First-principles data

## carborundum (P6_3mc), interstitial Ni at the threading edge (a-type) dislocation, 4H polytype, Burgers vector 1/3⟨11-20⟩, line along [0001], glide plane (1-100), lowest core structure found, one defect per 10.1 Å of line
DFT (r2SCAN) results
dNN(Ni) at the dislocation core, q = 0: 2.04 Å
Löwdin Q(Ni), core site, charge state 0: 0.69 e
lowest-energy site to core center distance (q = 0): 0.4 Å
percentage excess in Voronoi volume, in the pristine core, at its preferred site in charge state 0: 21.1 %

## gallium monoarsenide (F-43m), interstitial Ni at the Ga core of the perfect 60° dislocation, Burgers vector 1/2⟨110⟩, line along ⟨110⟩, glide plane (111), core structure: glide set, with a 5/7 ring and a single period, one defect per 16.0 Å of line
DFT (r2SCAN) results
dNN(Ni) at the dislocation core, q = 0: 2.38 Å
Löwdin Q(Ni), core site, charge state 0: 0.59 e
lowest-energy site to core center distance (q = 0): 1.4 Å
percentage excess in Voronoi volume, in the pristine core, at its preferred site in charge state 0: 4.3 %